Simulation summary

Q: What does r2SCAN meta-GGA give for ordered CaNbSn0.5Ge0.5 (space group No. 63) (-0.5% [010] uniaxial strain)?
A: The average DOS within approximately ±0.4 eV of the Fermi level is 0.612 states/eV per atom, the E_strained − E_unstrained is 0.166 meV/atom and the uniaxial stress (tension positive) is -0.439 GPa.

Q: What does DFT (PBEsol) give for Ge1 Pd1 Ti1 (space group No. 62) (biaxially strained by -0.5% in the (100) plane)?
A: The average DOS within approximately ±0.4 eV of the Fermi level is 0.458 states/eV per atom, the E_strained − E_unstrained is 0.726 meV/atom and the mean in-plane stress (negative in compression) is -1.477 GPa.

Q: What does mBEEF give for Cr1 Cu3 (space group No. 139) (cell parameters taken from CrAl3)?
A: The average DOS within approximately ±0.4 eV of the Fermi level is 0.356 states/eV per atom and the maximum site-projected spin moment is 3.877 Bohr magnetons.

Task: estimate the SCAN result for TaRh (space group Pnma).
Answer: average DOS within approximately ±0.4 eV of the Fermi level 0.721 states/eV per atom

Task: estimate the TM result for Ni3 Pt4 (space group No. 146) (AFM, alternating (0001) planes).
Answer: average DOS within approximately ±0.4 eV of the Fermi level 1.550 states/eV per atom and maximum site-projected spin moment 0.661 Bohr magnetons

Q: What does HSE06 hybrid DFT give for C5 Nb2 Si2 Zr1 (space group No. 156) (P3m1-ordered, unlike-pair fraction 20%)?
A: The average DOS within approximately ±0.4 eV of the Fermi level is 0.226 states/eV per atom.

Q: What does HSE06 hybrid DFT give for As1 Sb2 Te1 (space group No. 12)?
A: The average DOS within approximately ±0.4 eV of the Fermi level is 0.506 states/eV per atom.

Q: What does optB88-vdW give for Co6 Hf2 Sc3 Ta1 (space group No. 65) (cell parameters taken from Sc3Hf2TaIr6)?
A: The average DOS within approximately ±0.4 eV of the Fermi level is 0.946 states/eV per atom, the electron spin polarization in an energy window around EF is 4.31 % and the maximum site-projected spin moment is 0.409 Bohr magnetons.

Q: What does r2SCAN meta-GGA give for Co6 Fe1 W1 (space group No. 123) (remark: not the ground state)?
A: The average DOS within approximately ±0.4 eV of the Fermi level is 0.974 states/eV per atom, the electron spin polarization in an energy window around EF is -46.95 % and the maximum site-projected spin moment is 3.209 Bohr magnetons.

Task: estimate the r2SCAN meta-GGA result for ScMo2AlIn3 (space group Cmmm) (Cmmm order with 50% unlike pairs).
Answer: average DOS within approximately ±0.4 eV of the Fermi level 0.531 states/eV per atom and total-energy difference E − E(ordered Fmm2) -0.259 meV/atom

Q: What does OFR2 give for Ga3Al5N7P (space group P3m1)?
A: The average DOS within approximately ±0.4 eV of the Fermi level is 0.056 states/eV per atom.

Q: What does LAK give for NiSi (space group Pmmn)?
A: The average DOS within approximately ±0.4 eV of the Fermi level is 0.257 states/eV per atom.